Simulation summary

formula & space group & theory & remark & mixing enthalpy with respect to I4/mmm Ta$_8$Ru and I4/mmm Nb$_8$Ru [meV atom⁻¹] \\
\hline
Ta$_5$Nb$_3$Ru & #44 & BEEF-vdW & doubtful: it includes the strain energy of another functional's geometry & 5.316 \\